r²SCAN+rVV10 with HSE06 band edges run on monoclinic Al2O3 (100)/CrSBr (001) heterojunction finished: valence band offset of Al2O3 with respect to CrSBr = -0.902 eV, conduction band offset of Al2O3 with respect to CrSBr = 4.00 eV
r²SCAN+rVV10 with HSE06 band edges run on MoO3 (100)/VS4 (11-1) heterojunction finished: valence band offset of MoO3 with respect to VS4 = -2.74 eV, conduction band offset of MoO3 with respect to VS4 = -1.10 eV
r²SCAN+rVV10 run on TaN (10-10) (P-6m2) on a WC (10-10) substrate finished: shortest interatomic distance across the interface = 2.25 Å, contact potential difference = 0.0649 eV
r²SCAN+rVV10 run on LiTl (111) on a Bi2Te2S (0001) substrate, lattice match 2 finished: shortest interatomic distance across the interface = 2.62 Å, interface dipole = -0.813 eV
r²SCAN+rVV10 with HSE06 band edges run on P4mm PbTiO3(210) on I-4 Cu2ZnGeTe4(001) finished: valence band offset of PbTiO3 with respect to Cu2ZnGeTe4 = -1.42 eV, conduction band offset of PbTiO3 with respect to Cu2ZnGeTe4 = 1.04 eV
r²SCAN+rVV10 with HSE06 band edges run on I-4 Zr3Te(110) on Pcca BiGaO3(001) (remark: this method failed a lab check: a barrier's change between two metals on one substrate) finished: n-type SBH = 0.981 eV, p-type SBH = 1.96 eV
r²SCAN+rVV10 run on VN (100) on a cubic CdS (100) substrate finished: shortest interatomic distance across the interface = 2.31 Å, interface dipole = -0.302 eV
r²SCAN+rVV10 run on SrTiO3 (110) on a trigonal Si3N4 (10-10) substrate finished: work of separation per unit area = 3.22 J m-2, shortest interatomic distance across the interface = 1.65 Å, interface dipole = -3.27 eV